Computed values

## InGaZnO4 in P2/m, W on Ga's site, Ga and Zn ordered in rows, charge +1, spin 1, about Cs symmetry, nucleus: Zn with 4 O at 1.95 to 2.03 Å, 3.24 Å from the atom with the most spin, mean of 2 alike
DD-PBE0 on HSE06 geometries results
remark: the sign means little, as η is near 1
CQ(⁶⁷Zn): 8.70 MHz

## β-Ga2O3 in C2/m, Li on Ga's site next to Zn on Ga's site, charge 0, spin 1/2, on the Ga site with 4 O at a mean 1.84 Å and the Ga site with 4 O at a mean 1.84 Å, about C1 symmetry, nucleus: Zn with 4 O at 1.87 to 2.13 Å, part of the defect, 3.2 Å from the atom with the most spin
HSE06 results
CQ(⁶⁷Zn): 36.1 MHz
ηQ: 0.71
net spin within the atom's Voronoi cell: 0.000 electrons
integrated s spin density inside the atomic PAW sphere: -0.002 electrons
integrated p spin density inside the atomic PAW sphere: -0.002 electrons
atomic d spin population ρd (PAW sphere): 0.004 electrons

## ZnO, manganese-for-zinc substitution, charge 0, spin 5/2, about C3v symmetry, nucleus: Zn with 4 O at 1.97 to 1.98 Å, 3.22 Å from the atom with the most spin, mean of 3 alike
PBEsol on HSE06 geometries results
CQ(⁶⁷Zn): 2.43 MHz
net spin within the atom's Voronoi cell: 0.006 electrons

## cubic Y2O3 in Ia-3, zinc-for-yttrium substitution, charge +1, spin 1, on the Y site with 6 O at a mean 2.28 Å, about C2 symmetry, nucleus: Zn with 4 O at 2.00 to 2.17 Å, part of the defect, 2.8 Å from the atom with the most spin
DD-PBE0 on HSE06 geometries results
remark: a lower, rearranged state exists
CQ(⁶⁷Zn): -9.91 MHz
net spin within the atom's Voronoi cell: -0.005 electrons

## wurtzite GaN in P63mc, B on Ga's site next to Zn on Ga's site, charge 0, spin 1/2, about C1 symmetry, nucleus: Zn with 4 N at 2.01 to 2.14 Å, part of the defect, 3.83 Å from the atom with the most spin
r2SCAN on HSE06 geometries results
CQ(⁶⁷Zn): 12.1 MHz
net spin within the atom's Voronoi cell: 0.000 electrons

## 3C-SiC, zinc-for-silicon substitution, 3C polytype, charge 0, spin 1, about C3v symmetry, nucleus: Zn with 4 C at 1.96 to 2.09 Å, part of the defect, 2.08 Å from the atom with the most spin
DD-PBE0 on HSE06 geometries results
CQ(⁶⁷Zn): -42.1 MHz
net spin within the atom's Voronoi cell: 0.156 electrons